{"formula": "gadolinium aluminum oxide (Gd₃AlO₆)", "sg": "No. 36", "case": "compare: mixture", "xc": "RPBE against the same mixture relaxed again", "RPBE formation energy with respect to the mixture of competing phases [meV atom⁻¹]": -7}